- single H substituting for one O in amorphous In–Ta oxide of composition In:Ta = 5:1, EF = E_CBM, μ referenced to ½O2 and ½H2: DD-PBE0 (remark: a learned potential made the glass; not checked against measurements; single trapped electrons weren't searched, and may be lower in hybrids; at some sites another trap is over 1 eV lower) standard deviation of the formation energy over sites, charge state -1 0.64 eV
- V_O in amorphous In-Al-Zn-O (In:Al:Zn = 3:1:2 at. ratio), electron chemical potential at the CBM, ½O2 as the reservoir: HSE06 (relaxed in HSE06) (remark: a learned potential made the glass; not checked against measurements) standard deviation of the formation energy over sites, charge state +2 0.70 eV
- oxygen interstitial defect in a-In-Zn-O, In/Zn = 1/3, electron chemical potential at the CBM, ½O2 as the reservoir: r²SCAN (remark: a learned potential made the glass; not checked against measurements, and a related check on crystals missed) standard deviation of the formation energy over sites, charge state -2 0.21 eV
- hydrogen interstitial defect in a-In-Hf-O, In/Hf = 5/1, electron chemical potential at the CBM, ½H2 as the reservoir: r²SCAN (remark: a learned potential made the glass; not checked against measurements; some of its traps are shallow in r2SCAN, and may ionise in a larger cell) standard deviation of the formation energy over sites, charge state -1 0.49 eV
- interstitial Cl in amorphous In-Ga-Zn oxide (In:Ga:Zn = 2:1:2), Fermi level at the conduction band minimum, against ½Cl2: DD-PBE0 (remark: a learned potential made the glass; not checked against measurements) standard deviation of the formation energy over sites, charge state -1 0.52 eV
- hydrogen interstitial defect in a-Sn-Zn-O, Sn/Zn = 1/2, electron chemical potential at the CBM, ½H2 as the reservoir: DD-PBE0 (remark: a learned potential made the glass; not checked against measurements) standard deviation of the formation energy over sites, charge state +1 0.22 eV
- missing oxygen atom in amorphous In-Ti oxide with an In-to-Ti atomic ratio of 5:1, electron chemical potential at the CBM, ½O2 as the reservoir: r²SCAN (remark: a learned potential made the glass; not checked against measurements; single trapped electrons weren't searched, and may be lower in hybrids; some of its traps are shallow in r2SCAN, and may ionise in a larger cell) standard deviation of the formation energy over sites, charge state 0 0.61 eV
- hydrogen interstitial defect in amorphous In-Ga-Sn oxide of metal composition In:Ga:Sn = 4:1:1, electron chemical potential at the CBM, ½H2 as the reservoir: HSE (remark: a learned potential made the glass; not checked against measurements; some of its traps are shallow in r2SCAN, and may ionise in a larger cell) standard deviation of the formation energy over sites, charge state -1 0.62 eV